formula & symmetry & system & theory & result \\
\hline
tetragonal Ag2CaSi2 & I4/mmm, tetragonal & +2.4% (100) biaxial strain, out-of-plane dimension fixed & vdW-DF-C09 & calculated VBM–CBM gap 0.00 eV \\
trigonal Si2Te3 & P-31m, trigonal & shear strain of +2.25% between the [1-100] and [11-20] directions & r²SCAN+rVV10 & density of states N(E) averaged over approximately EF ± 0.2 eV 0.348 states/eV per atom; elastic strain energy 1.242 meV per atom; τ 0.610 GPa \\
rhombohedral AlCd2In3S8 & R-3m, rhombohedral & - & HSE06 hybrid DFT & calculated smallest direct gap 2.546 eV \\
AgZn5 & Cmmm & +2.4% biaxial strain in the (001) plane & N12 & density of states N(E) averaged over approximately EF ± 0.2 eV 0.285 states/eV per atom \\
tetragonal HfZnZr4 & P4/mmm, tetragonal & - & HSE06 hybrid DFT & density of states N(E) averaged over approximately EF ± 0.2 eV 0.917 states/eV per atom \\
trigonal CaCu2MgSb2 & P-3m1, trigonal & - & WC & density of states N(E) averaged over approximately EF ± 0.2 eV 0.102 states/eV per atom \\
monoclinic MoPt3S8 & C2/m, monoclinic & - & r²SCAN+rVV10 & formation energy from the elements -0.50 eV/atom \\
cubic Ba2IrN6 & Fm-3m, cubic & - & SCAN & calculated VBM–CBM gap 0.00 eV \\